Computed values

According to PBE+D3(BJ), a nanosheet of ordered SnSTe0.75Se0.25 in P3m1 (2-layer-thick film) has a cleavage energy of 0.4 J/m².

At the PBEsol level, O3-NaCoO2 shows an a of 2.898 Å, a c of 15.40 Å, a density of 5.066 g/cm3, a mean nearest-neighbour (NN) spacing of 2.028 Å and a smallest interatomic separation of 1.931 Å. As measured, it has a = 2.88, c = 15.58 Å (rhombohedral, ABCABC oxygen packing, powder).

At the PBE+D3(BJ) level, a nanosheet of ReSTe in R3m (thickness 1 layer) shows a mean nearest-neighbour (NN) spacing of 2.510 Å, a thickness between the outermost atoms of 3.574 Å and an a of 3.209 Å.

According to PBE, the (100) surface of BaSrCuO3 in C2/m (19.5 Å film) has a γ_surf of 0.4 J/m².